Computed values

crystal, symmetry, case, method, remark, result
monoclinic RuSbS, "P21/c, No. 14", n-type carriers, r²SCAN+SOC, "The undoped crystal's own electrons and holes change the coefficient by 10 μV/K or more up to 10¹⁹ per cm³ at 900 K, and the second set's often at heavier doping and lower temperature too. Those values hang on the gap, and on giving electrons and holes the same relaxation time. r2SCAN usually makes a gap too narrow. HSE06 gives these bands a gap of 1.49 eV", "S (900 K, doping 1e+18 cm⁻³) -228 uV/K; S (900 K, doping 1e+19 cm⁻³) -592 uV/K; S (900 K, doping 1e+20 cm⁻³) -418 uV/K; S (900 K, doping 1e+21 cm⁻³) -230 uV/K"
trigonal SbS, "P-3m1, No. 164", n-type carriers, r²SCAN+SOC, "The undoped crystal's own electrons and holes change the coefficient by 10 μV/K or more up to 10¹⁹ per cm³ at 300 K, up to 10²⁰ at 600 K and up to 10²⁰ at 900 K, and the second set's often at heavier doping and lower temperature too. Those values hang on the gap, and on giving electrons and holes the same relaxation time. r2SCAN usually makes a gap too narrow. HSE06 gives these bands a gap of 0.05 eV", "S (900 K, doping 1e+18 cm⁻³) -24 uV/K; S (900 K, doping 1e+19 cm⁻³) -26 uV/K; S (900 K, doping 1e+20 cm⁻³) -43 uV/K; S (900 K, doping 1e+21 cm⁻³) -92 uV/K"
tetragonal SrAl4Sb2O12, "I4/m, No. 87", n-type carriers, HSE06+SOC, -, "S (900 K, doping 1e+18 cm⁻³) -528 uV/K; S (900 K, doping 1e+19 cm⁻³) -332 uV/K; S (900 K, doping 1e+20 cm⁻³) -151 uV/K"
pyrite-type PtN2, -, n-type carriers, HSE06+SOC, -, "S (900 K, doping 1e+18 cm⁻³) -861 uV/K; S (900 K, doping 1e+19 cm⁻³) -663 uV/K; S (900 K, doping 1e+20 cm⁻³) -466 uV/K; S (900 K, doping 1e+21 cm⁻³) -275 uV/K"
tetragonal CuCd2GaTe4, "I-42m, No. 121", n-type carriers, r²SCAN+SOC, "The undoped crystal's own electrons and holes change the coefficient by 10 μV/K or more up to 10¹⁸ per cm³ at 900 K, and the second set's often at heavier doping and lower temperature too. Those values hang on the gap, and on giving electrons and holes the same relaxation time. r2SCAN usually makes a gap too narrow. HSE06 gives these bands a gap of 1.09 eV", "S (900 K, doping 1e+18 cm⁻³) -357 uV/K; S (900 K, doping 1e+19 cm⁻³) -252 uV/K; S (900 K, doping 1e+20 cm⁻³) -152 uV/K"
Ca2Ag3TaO6, C2/m, electrons, HSE06+SOC, -, "S (900 K, doping 1e+18 cm⁻³) -594 uV/K; S (900 K, doping 1e+19 cm⁻³) -397 uV/K; S (900 K, doping 1e+20 cm⁻³) -209 uV/K; S (900 K, doping 1e+21 cm⁻³) -89 uV/K"
tetragonal CdBeS2, "P-4m2, No. 115", n-type carriers, r²SCAN+SOC, -, "S (900 K, doping 1e+18 cm⁻³) -465 uV/K; S (900 K, doping 1e+19 cm⁻³) -271 uV/K; S (900 K, doping 1e+20 cm⁻³) -109 uV/K"
guanajuatite (Bi2Se3), -, n-type carriers, r²SCAN+SOC, "The undoped crystal's own electrons and holes change the coefficient by 10 μV/K or more up to 10¹⁹ per cm³ at 900 K, and the second set's often at heavier doping and lower temperature too. Those values hang on the gap, and on giving electrons and holes the same relaxation time. r2SCAN usually makes a gap too narrow. HSE06 gives these bands a gap of 0.99 eV", "S (900 K, doping 1e+18 cm⁻³) -272 uV/K; S (900 K, doping 1e+19 cm⁻³) -404 uV/K; S (900 K, doping 1e+20 cm⁻³) -237 uV/K; S (900 K, doping 1e+21 cm⁻³) -84 uV/K"